compound  case  theory  remark  result
amorphous indium gallium oxide with an atomic In:Ga ratio of 1:1  Ga atom (bonded to 5 O at 1.83 to 1.98 Å), defect-free quenched configuration #2  HSE06 on r²SCAN geometries  such values missed their lab check; a learned potential made the glass  NQCC C_Q for Ga-71 21.6 MHz
reduced-density amorphous InGaZnO4 (ρ = 5.53 g cm⁻³)  Ga atom (bonded to 4 O; 3.42 Å from the defect) at interstitial H (charge +1; as a hydroxyl; nearest metals Zn at 2.3 Å, Zn at 2.4 Å, In at 2.5 Å, Ga at 2.7 Å and Ga at 3.4 Å)  HSE06 on r²SCAN geometries  such values missed their lab check; a learned potential made the glass  NQCC C_Q for Ga-71 -8.6 MHz
amorphous In-Ga-Zn oxide (In:Ga:Zn = 2:1:1)  Ga atom (bonded to 5 O at 1.84 to 2.27 Å), defect-free, quenched sample 3  r²SCAN  such values missed their lab check; a learned potential made the glass  NQCC C_Q for Ga-71 11.9 MHz; quadrupolar asymmetry 0.56
amorphous In-Ga-Zn-O (In:Ga:Zn = 1:3:2)  Ga atom (bonded to 4 O; 3.16 Å from the defect) at an O vacancy holding one H (charge +1; as H on metal; the missing O was bonded to 2 In and 1 Ga; nearest metals Ga at 1.8 Å, In at 2.1 Å, In at 2.2 Å, Ga at 3.1 Å and Ga at 3.2 Å)  LAK on r²SCAN geometries  such values missed their lab check; a learned potential made the glass  NQCC C_Q for Ga-71 17.5 MHz
amorphous In-Ga-Zn oxide (In:Ga:Zn = 10:1:1)  Ga atom (bonded to 4 O; 3.53 Å from the defect) at an O vacancy holding one H (charge +1; as H on metal; the missing O was bonded to 2 In, 1 Ga and 1 Zn; nearest metals In at 2.1 Å, Zn at 2.2 Å, In at 2.2 Å, Ga at 2.4 Å and In at 3.6 Å)  r²SCAN  such values missed their lab check; a learned potential made the glass  NQCC C_Q for Ga-71 -15.7 MHz; quadrupolar asymmetry 0.82
amorphous In-Ga-Zn-O (In:Ga:Zn = 2:3:1)  Ga atom (bonded to 5 O; 3.41 Å from the defect) at interstitial H (charge +1; as a hydroxyl; nearest metals Ga at 2.4 Å, Ga at 2.7 Å, In at 2.7 Å, Zn at 2.8 Å and Ga at 2.9 Å)  LAK on r²SCAN geometries  such values missed their lab check; a learned potential made the glass  NQCC C_Q for Ga-71 17.8 MHz
amorphous Ga2O3  Ga atom (neighbours O at 1.82, 1.89, 1.90, 2.04 and 2.16 Å; nearest metal Ga at 3.03 Å; 2.69 Å from the defect) at interstitial H (charge +1; as a hydroxyl; nearest metals Ga at 2.4 Å, Ga at 2.5 Å, Ga at 2.7 Å, Ga at 3.1 Å and Ga at 3.3 Å)  r²SCAN  such values missed their lab check; a learned potential made the glass; includes a lasting rearrangement of the glass  NQCC C_Q for Ga-71 21.4 MHz; quadrupolar asymmetry 0.31
amorphous indium gallium oxide with an atomic In:Ga ratio of 1:2  Ga atom (bonded to 4 O; 3.27 Å from the defect) at interstitial H (charge -1; as H on metal; nearest metals Ga at 1.5 Å, Ga at 2.1 Å, In at 2.8 Å, Ga at 2.8 Å and In at 2.9 Å)  r²SCAN  such values missed their lab check; a learned potential made the glass; usually not the lowest form at this charge  NQCC C_Q for Ga-71 13.6 MHz; quadrupolar asymmetry 0.67
amorphous gallium zinc oxide with an atomic Ga:Zn ratio of 2:1  Ga atom (bonded to 4 O; 2.77 Å from the defect) at an O vacancy holding one H (charge +1; as H on metal; the missing O was bonded to 2 Ga and 1 Zn; nearest metals Ga at 1.8 Å, Zn at 2.2 Å, Ga at 2.8 Å, Ga at 3.1 Å and Ga at 3.3 Å)  LAK on r²SCAN geometries  such values missed their lab check; a learned potential made the glass  NQCC C_Q for Ga-71 27.1 MHz
amorphous indium gallium oxide with an atomic In:Ga ratio of 1:5  Ga atom (bonded to 4 O at 1.85 to 1.96 Å), defect-free quenched configuration #2  LAK on r²SCAN geometries  such values missed their lab check; a learned potential made the glass  NQCC C_Q for Ga-71 27.9 MHz
amorphous In-Ga-Zn oxide (In:Ga:Zn = 1:2:1)  Ga atom (bonded to 4 O; 3.80 Å from the defect) at interstitial H (charge -1; as a hydroxyl; nearest metals Ga at 2.4 Å, In at 2.5 Å, Ga at 3.0 Å, In at 3.3 Å and Ga at 3.3 Å)  LAK on r²SCAN geometries  such values missed their lab check; a learned potential made the glass; metals trap two of the electrons, and in HSE06 such forms are almost never as stable as charge +1; includes a lasting rearrangement of the glass; the sign means little, as η is near 1  NQCC C_Q for Ga-71 17.1 MHz
amorphous In-Ga-Zn oxide (In:Ga:Zn = 1:3:6)  Ga atom (bonded to 4 O; 3.70 Å from the defect) at an O vacancy holding two H (charge 0; as two H on metals; the missing O was bonded to 1 Ga and 3 Zn; nearest metals Ga at 1.9 Å, Zn at 2.0 Å, Zn at 2.0 Å, Zn at 2.3 Å and Ga at 3.4 Å)  LAK on r²SCAN geometries  such values missed their lab check; a learned potential made the glass  NQCC C_Q for Ga-71 -15.2 MHz
amorphous indium gallium oxide with an atomic In:Ga ratio of 3:1  Ga atom (bonded to 5 O at 1.92 to 2.10 Å), defect-free quenched configuration #4  r²SCAN  such values missed their lab check; a learned potential made the glass  NQCC C_Q for Ga-71 11.9 MHz; quadrupolar asymmetry 0.43
amorphous In-Ga-Zn-O (In:Ga:Zn = 1:1:2)  Ga atom (bonded to 5 O; 3.56 Å from the defect) at interstitial H (charge -1; as H on metal; nearest metals Ga at 1.6 Å, Zn at 2.1 Å, Zn at 3.0 Å, In at 3.2 Å and Zn at 3.3 Å)  LAK on r²SCAN geometries  such values missed their lab check; a learned potential made the glass; usually not the lowest form at this charge; includes a lasting rearrangement of the glass  NQCC C_Q for Ga-71 17.5 MHz
amorphous Ga-Zn oxide (Ga:Zn = 5:1)  Ga atom (bonded to 4 O; 3.85 Å from the defect) (the lower in coupling of 2 such) at interstitial H (charge +1; as a hydroxyl; nearest metals Ga at 2.5 Å, Ga at 2.5 Å, Zn at 2.6 Å, Zn at 2.9 Å and Ga at 3.1 Å)  r²SCAN  such values missed their lab check; a learned potential made the glass  NQCC C_Q for Ga-71 -25.2 MHz; quadrupolar asymmetry 0.86
amorphous In-Ga-Zn-O (In:Ga:Zn = 2:2:1)  Ga atom (bonded to 4 O at 1.84 to 1.89 Å) (the lower in coupling of 2 such), defect-free quenched configuration #4  r²SCAN with semicore states  such values missed their lab check; a learned potential made the glass; the sign means little, as η is near 1  NQCC C_Q for Ga-71 -18.7 MHz